Simulation summary

According to PBEsol ΔSCF on r²SCAN+rVV10 geometries, a surface N atom (bonded to H and Si, and to Hf of the adsorbate; level with the adsorbate-free surface's top heavy atom) beside the adsorbed product of the step N-H* + N-Hf(NH2)3* → (N)2Hf(NH2)2* + NH3 (earlier: HfCl4 binds at N-H and loses Cl as HCl, then NH3 replaces the grafted group's Cl with NH2, releasing HCl (three times)) on β-Si3N4(0001) with 6.0 NH2 and 6.0 NH per nm² (coverage 0.67 per nm²) (remark: its lab check passed, but had no case like this; the product may have lower forms) has a core-level N 1s binding energy (from the vacuum level of the adsorbate-free surface, calibrated to one measured line) of 400.79 eV and a core-level N 1s binding-energy shift (relative to the substrate's own line) of 0.24 eV.
At the r²SCAN with HSE06 band edges level, a Sc substitutional (Sc(C)) in cubic diamond (carbon) (remark: this method missed its lab check on levels) shows a zero phonon line (electron capture at charge 0) of 3.12 eV, a relaxation energy (electron capture at charge 0) of 0.30 eV, a mean phonon energy (electron capture at charge 0) of 83 meV, a classical barrier to nonradiative capture (electron capture at charge 0) of 6.73 eV and an emission width at 300 K (electron capture at charge 0) of 0.38 eV.
At the transition-state theory on ωB97M-V//r²SCAN+rVV10 level, the reaction OH* + toluidine → C7H8N* + H2O (toluidine = p-toluidine) on model SiOCH: methylated a-SiO2, 2.8 Si-CH3 nm⁻², 1.4 OH nm⁻² (1.45 nm² cell, gas at 10 Pa) (remark: r2SCAN+rVV10 missed its lab check on sticking probabilities; one patch of a glass that a learned potential made; the slab may have a lower form) shows a Arrhenius activation energy of the reaction from the adsorbed state (250 °C) of 1.90 eV, a log10 of the rate constant of the reaction from the adsorbed state in s⁻¹ (250 °C) of -6.3, a log10 of the reverse rate constant in s⁻¹ (250 °C) of 0.0 and a log10 of the reaction probability per collision (250 °C) of -15.1.
According to r²SCAN ΔSCF on r²SCAN+rVV10 geometries, an N atom (in C2H6N; bonded to 2 C, and to Al of the surface) of reacted SiMe2(NMe2)2 (split into C4H12NSi (on Al and O) and C2H6N (on Al)) on bare, unpassivated (0001) surface of the α polymorph of Al2O3 (coverage 0.73 per nm²) (remark: its lab check passed, but had no case like this; other products may be lower) has a core-level N 1s binding energy (from the vacuum level of the adsorbate-free surface, calibrated to one measured line) of 402.00 eV.